{"formula": "Co₂PrCaO₆", "sg": "R32, rhombohedral", "xc": "PBEsol, harmonic", "lowest non-acoustic phonon frequency at Γ using the PBEsol functional (negative values denote imaginary modes) [cm⁻¹]": 57, "PBEsol maximum zone-center phonon frequency without the nonanalytic term [cm⁻¹]": 622, "lowest phonon frequency at cell-doubling q-points (PBEsol, negative if imaginary) [cm⁻¹]": 50, "PBEsol minimum phonon frequency ω_min (negative if imaginary, otherwise set to 0) [cm⁻¹]": 0, "maximum phonon frequency (PBEsol) [cm⁻¹]": 622, "mean vibrational frequency calculated with the PBEsol functional [cm⁻¹]": 303}
{"formula": "TaCoSr₂O₆", "sg": "Fm-3m, cubic", "xc": "PBEsol, harmonic", "lowest non-acoustic phonon frequency at Γ using the PBEsol functional (negative values denote imaginary modes) [cm⁻¹]": -27, "PBEsol maximum zone-center phonon frequency without the nonanalytic term [cm⁻¹]": 845, "lowest phonon frequency at cell-doubling q-points (PBEsol, negative if imaginary) [cm⁻¹]": 71, "PBEsol minimum phonon frequency ω_min (negative if imaginary, otherwise set to 0) [cm⁻¹]": -27, "maximum phonon frequency (PBEsol) [cm⁻¹]": 845, "PBEsol phonon frequency of the octahedral tilting mode (imaginary shown as negative) [cm⁻¹]": -27}
{"formula": "TiGe₂O₆", "sg": "P-31m, trigonal", "xc": "PBEsol, harmonic", "lowest non-acoustic phonon frequency at Γ using the PBEsol functional (negative values denote imaginary modes) [cm⁻¹]": 156, "PBEsol maximum zone-center phonon frequency without the nonanalytic term [cm⁻¹]": 743, "lowest phonon frequency at cell-doubling q-points (PBEsol, negative if imaginary) [cm⁻¹]": 103, "PBEsol minimum phonon frequency ω_min (negative if imaginary, otherwise set to 0) [cm⁻¹]": 0, "maximum phonon frequency (PBEsol) [cm⁻¹]": 773, "mean vibrational frequency calculated with the PBEsol functional [cm⁻¹]": 410}
{"formula": "PtLa₂BaO₅", "sg": "P4/mbm, tetragonal", "case": "element: Ba", "xc": "PBEsol, harmonic", "lowest non-acoustic phonon frequency at Γ using the PBEsol functional (negative values denote imaginary modes) [cm⁻¹]": 73, "PBEsol maximum zone-center phonon frequency without the nonanalytic term [cm⁻¹]": 693, "lowest phonon frequency at cell-doubling q-points (PBEsol, negative if imaginary) [cm⁻¹]": 50, "PBEsol minimum phonon frequency ω_min (negative if imaginary, otherwise set to 0) [cm⁻¹]": 0, "maximum phonon frequency (PBEsol) [cm⁻¹]": 694, "mean vibrational frequency calculated with the PBEsol functional [cm⁻¹]": 256}
{"formula": "Be₂NbB₂", "sg": "I4/mmm, tetragonal", "xc": "PBEsol, harmonic", "lowest non-acoustic phonon frequency at Γ using the PBEsol functional (negative values denote imaginary modes) [cm⁻¹]": 357, "PBEsol maximum zone-center phonon frequency without the nonanalytic term [cm⁻¹]": 828, "lowest phonon frequency at cell-doubling q-points (PBEsol, negative if imaginary) [cm⁻¹]": 155, "PBEsol minimum phonon frequency ω_min (negative if imaginary, otherwise set to 0) [cm⁻¹]": 0, "maximum phonon frequency (PBEsol) [cm⁻¹]": 828, "mean vibrational frequency calculated with the PBEsol functional [cm⁻¹]": 488}
{"formula": "ZnIr₂Ti", "sg": "Fm-3m, cubic", "case": "element: Zn", "xc": "PBEsol, harmonic", "lowest non-acoustic phonon frequency at Γ using the PBEsol functional (negative values denote imaginary modes) [cm⁻¹]": 168, "PBEsol maximum zone-center phonon frequency without the nonanalytic term [cm⁻¹]": 249, "lowest phonon frequency at cell-doubling q-points (PBEsol, negative if imaginary) [cm⁻¹]": 84, "PBEsol minimum phonon frequency ω_min (negative if imaginary, otherwise set to 0) [cm⁻¹]": 0, "maximum phonon frequency (PBEsol) [cm⁻¹]": 331, "mean vibrational frequency calculated with the PBEsol functional [cm⁻¹]": 180}
{"formula": "AgNa₅Te₃", "sg": "I-4m2, tetragonal", "case": "element: Ag", "xc": "PBEsol, harmonic", "lowest non-acoustic phonon frequency at Γ using the PBEsol functional (negative values denote imaginary modes) [cm⁻¹]": 42, "PBEsol maximum zone-center phonon frequency without the nonanalytic term [cm⁻¹]": 197, "lowest phonon frequency at cell-doubling q-points (PBEsol, negative if imaginary) [cm⁻¹]": 24, "PBEsol minimum phonon frequency ω_min (negative if imaginary, otherwise set to 0) [cm⁻¹]": 0, "maximum phonon frequency (PBEsol) [cm⁻¹]": 202, "mean vibrational frequency calculated with the PBEsol functional [cm⁻¹]": 115}
{"formula": "BeLiSb", "sg": "F-43m, cubic", "case": "element: Sb", "xc": "PBEsol, harmonic", "lowest non-acoustic phonon frequency at Γ using the PBEsol functional (negative values denote imaginary modes) [cm⁻¹]": 298, "PBEsol maximum zone-center phonon frequency without the nonanalytic term [cm⁻¹]": 460, "lowest phonon frequency at cell-doubling q-points (PBEsol, negative if imaginary) [cm⁻¹]": 90, "PBEsol minimum phonon frequency ω_min (negative if imaginary, otherwise set to 0) [cm⁻¹]": 0, "maximum phonon frequency (PBEsol) [cm⁻¹]": 516, "mean vibrational frequency calculated with the PBEsol functional [cm⁻¹]": 290}
{"formula": "Sc2ON", "sg": "R-3m", "case": "element: Sc", "xc": "PBEsol, harmonic", "lowest non-acoustic phonon frequency at Γ using the PBEsol functional (negative values denote imaginary modes) [cm⁻¹]": 239, "PBEsol maximum zone-center phonon frequency without the nonanalytic term [cm⁻¹]": 544, "lowest phonon frequency at cell-doubling q-points (PBEsol, negative if imaginary) [cm⁻¹]": 145, "PBEsol minimum phonon frequency ω_min (negative if imaginary, otherwise set to 0) [cm⁻¹]": 0, "maximum phonon frequency (PBEsol) [cm⁻¹]": 564, "mean vibrational frequency calculated with the PBEsol functional [cm⁻¹]": 360}
{"formula": "BeAuSc", "sg": "P-62m, hexagonal", "case": "element: Au", "xc": "PBEsol, harmonic", "lowest non-acoustic phonon frequency at Γ using the PBEsol functional (negative values denote imaginary modes) [cm⁻¹]": 75, "PBEsol maximum zone-center phonon frequency without the nonanalytic term [cm⁻¹]": 418, "lowest phonon frequency at cell-doubling q-points (PBEsol, negative if imaginary) [cm⁻¹]": -23, "PBEsol minimum phonon frequency ω_min (negative if imaginary, otherwise set to 0) [cm⁻¹]": -23, "maximum phonon frequency (PBEsol) [cm⁻¹]": 433}
{"formula": "CuAu-type BiNa", "xc": "PBEsol, harmonic", "lowest non-acoustic phonon frequency at Γ using the PBEsol functional (negative values denote imaginary modes) [cm⁻¹]": 104, "PBEsol maximum zone-center phonon frequency without the nonanalytic term [cm⁻¹]": 162, "lowest phonon frequency at cell-doubling q-points (PBEsol, negative if imaginary) [cm⁻¹]": 32, "PBEsol minimum phonon frequency ω_min (negative if imaginary, otherwise set to 0) [cm⁻¹]": 0, "maximum phonon frequency (PBEsol) [cm⁻¹]": 171, "mean vibrational frequency calculated with the PBEsol functional [cm⁻¹]": 94}
{"formula": "NbLuC₂", "sg": "R-3m, rhombohedral", "xc": "PBEsol, harmonic", "lowest non-acoustic phonon frequency at Γ using the PBEsol functional (negative values denote imaginary modes) [cm⁻¹]": 151, "PBEsol maximum zone-center phonon frequency without the nonanalytic term [cm⁻¹]": 670, "lowest phonon frequency at cell-doubling q-points (PBEsol, negative if imaginary) [cm⁻¹]": 108, "PBEsol minimum phonon frequency ω_min (negative if imaginary, otherwise set to 0) [cm⁻¹]": 0, "maximum phonon frequency (PBEsol) [cm⁻¹]": 670, "mean vibrational frequency calculated with the PBEsol functional [cm⁻¹]": 361}
{"formula": "IrThSi₃", "sg": "I4mm, tetragonal", "case": "element: Ir", "xc": "PBEsol, harmonic", "lowest non-acoustic phonon frequency at Γ using the PBEsol functional (negative values denote imaginary modes) [cm⁻¹]": 93, "PBEsol maximum zone-center phonon frequency without the nonanalytic term [cm⁻¹]": 402, "lowest phonon frequency at cell-doubling q-points (PBEsol, negative if imaginary) [cm⁻¹]": 69, "PBEsol minimum phonon frequency ω_min (negative if imaginary, otherwise set to 0) [cm⁻¹]": 0, "maximum phonon frequency (PBEsol) [cm⁻¹]": 445, "mean vibrational frequency calculated with the PBEsol functional [cm⁻¹]": 221}
{"formula": "SmBN₂", "sg": "R-3m, rhombohedral", "xc": "PBEsol, harmonic", "lowest non-acoustic phonon frequency at Γ using the PBEsol functional (negative values denote imaginary modes) [cm⁻¹]": 211, "PBEsol maximum zone-center phonon frequency without the nonanalytic term [cm⁻¹]": 1692, "lowest phonon frequency at cell-doubling q-points (PBEsol, negative if imaginary) [cm⁻¹]": 31, "PBEsol minimum phonon frequency ω_min (negative if imaginary, otherwise set to 0) [cm⁻¹]": 0, "maximum phonon frequency (PBEsol) [cm⁻¹]": 1849, "mean vibrational frequency calculated with the PBEsol functional [cm⁻¹]": 482}
{"formula": "Hg₃RhTm₄", "sg": "P4/mmm, tetragonal", "case": "element: Rh", "xc": "PBEsol, harmonic", "lowest non-acoustic phonon frequency at Γ using the PBEsol functional (negative values denote imaginary modes) [cm⁻¹]": -17, "PBEsol maximum zone-center phonon frequency without the nonanalytic term [cm⁻¹]": 131, "lowest phonon frequency at cell-doubling q-points (PBEsol, negative if imaginary) [cm⁻¹]": -24, "PBEsol minimum phonon frequency ω_min (negative if imaginary, otherwise set to 0) [cm⁻¹]": -24, "maximum phonon frequency (PBEsol) [cm⁻¹]": 139}
{"formula": "NbMgC₂O₅", "sg": "C2/m, monoclinic", "xc": "PBEsol, harmonic", "lowest non-acoustic phonon frequency at Γ using the PBEsol functional (negative values denote imaginary modes) [cm⁻¹]": -8, "PBEsol maximum zone-center phonon frequency without the nonanalytic term [cm⁻¹]": 1832, "lowest phonon frequency at cell-doubling q-points (PBEsol, negative if imaginary) [cm⁻¹]": -9, "PBEsol minimum phonon frequency ω_min (negative if imaginary, otherwise set to 0) [cm⁻¹]": -9, "maximum phonon frequency (PBEsol) [cm⁻¹]": 1834}
{"formula": "Ga₂SrGe₂", "sg": "P-3m1, trigonal", "case": "at: A", "xc": "PBEsol, harmonic", "lowest non-acoustic phonon frequency at Γ using the PBEsol functional (negative values denote imaginary modes) [cm⁻¹]": 34, "PBEsol maximum zone-center phonon frequency without the nonanalytic term [cm⁻¹]": 221, "lowest phonon frequency at cell-doubling q-points (PBEsol, negative if imaginary) [cm⁻¹]": -25, "PBEsol minimum phonon frequency ω_min (negative if imaginary, otherwise set to 0) [cm⁻¹]": -25, "maximum phonon frequency (PBEsol) [cm⁻¹]": 221, "lowest-lying phonon frequency at q = A (PBEsol, negative for an unstable mode) [cm⁻¹]": -25}
{"formula": "TlLiO₂", "sg": "I4₁/amd, tetragonal", "case": "element: Li", "xc": "PBEsol, harmonic", "lowest non-acoustic phonon frequency at Γ using the PBEsol functional (negative values denote imaginary modes) [cm⁻¹]": 37, "PBEsol maximum zone-center phonon frequency without the nonanalytic term [cm⁻¹]": 443, "lowest phonon frequency at cell-doubling q-points (PBEsol, negative if imaginary) [cm⁻¹]": -17, "maximum phonon frequency (PBEsol) [cm⁻¹]": 524}
{"formula": "Mo₂TaKO₉", "sg": "Cm, monoclinic", "xc": "PBEsol, harmonic", "lowest non-acoustic phonon frequency at Γ using the PBEsol functional (negative values denote imaginary modes) [cm⁻¹]": 48, "PBEsol maximum zone-center phonon frequency without the nonanalytic term [cm⁻¹]": 945, "lowest phonon frequency at cell-doubling q-points (PBEsol, negative if imaginary) [cm⁻¹]": -40, "PBEsol minimum phonon frequency ω_min (negative if imaginary, otherwise set to 0) [cm⁻¹]": -40, "maximum phonon frequency (PBEsol) [cm⁻¹]": 985}
{"formula": "Zn₂CaSi₂", "sg": "I4/mmm, tetragonal", "xc": "PBEsol, harmonic", "lowest non-acoustic phonon frequency at Γ using the PBEsol functional (negative values denote imaginary modes) [cm⁻¹]": -36, "PBEsol maximum zone-center phonon frequency without the nonanalytic term [cm⁻¹]": 462, "lowest phonon frequency at cell-doubling q-points (PBEsol, negative if imaginary) [cm⁻¹]": 47, "PBEsol minimum phonon frequency ω_min (negative if imaginary, otherwise set to 0) [cm⁻¹]": -36, "maximum phonon frequency (PBEsol) [cm⁻¹]": 462}
{"formula": "PrPd2Sn", "sg": "Fm-3m", "xc": "PBEsol, harmonic", "lowest non-acoustic phonon frequency at Γ using the PBEsol functional (negative values denote imaginary modes) [cm⁻¹]": 43, "PBEsol maximum zone-center phonon frequency without the nonanalytic term [cm⁻¹]": 150, "lowest phonon frequency at cell-doubling q-points (PBEsol, negative if imaginary) [cm⁻¹]": -24, "largest-magnitude imaginary phonon wavenumber from PBEsol (written as a negative number, 0 if there is none) [cm⁻¹]": -34, "maximum phonon frequency (PBEsol) [cm⁻¹]": 158}
{"formula": "Li₇Si₂", "sg": "P-6m2, hexagonal", "xc": "PBEsol, harmonic", "lowest non-acoustic phonon frequency at Γ using the PBEsol functional (negative values denote imaginary modes) [cm⁻¹]": -102, "PBEsol maximum zone-center phonon frequency without the nonanalytic term [cm⁻¹]": 436, "lowest phonon frequency at cell-doubling q-points (PBEsol, negative if imaginary) [cm⁻¹]": -58, "PBEsol minimum phonon frequency ω_min (negative if imaginary, otherwise set to 0) [cm⁻¹]": -102, "maximum phonon frequency (PBEsol) [cm⁻¹]": 480}
{"formula": "WLi₄O₅", "sg": "I4/m, tetragonal", "xc": "PBEsol, harmonic", "lowest non-acoustic phonon frequency at Γ using the PBEsol functional (negative values denote imaginary modes) [cm⁻¹]": -179, "PBEsol maximum zone-center phonon frequency without the nonanalytic term [cm⁻¹]": 774, "lowest phonon frequency at cell-doubling q-points (PBEsol, negative if imaginary) [cm⁻¹]": -130, "PBEsol minimum phonon frequency ω_min (negative if imaginary, otherwise set to 0) [cm⁻¹]": -179, "maximum phonon frequency (PBEsol) [cm⁻¹]": 849}
{"formula": "Li2TbO2", "sg": "I4/mmm", "xc": "PBEsol, harmonic", "lowest non-acoustic phonon frequency at Γ using the PBEsol functional (negative values denote imaginary modes) [cm⁻¹]": 158, "PBEsol maximum zone-center phonon frequency without the nonanalytic term [cm⁻¹]": 666, "lowest phonon frequency at cell-doubling q-points (PBEsol, negative if imaginary) [cm⁻¹]": 68, "PBEsol minimum phonon frequency ω_min (negative if imaginary, otherwise set to 0) [cm⁻¹]": 0, "maximum phonon frequency (PBEsol) [cm⁻¹]": 734, "mean vibrational frequency calculated with the PBEsol functional [cm⁻¹]": 373}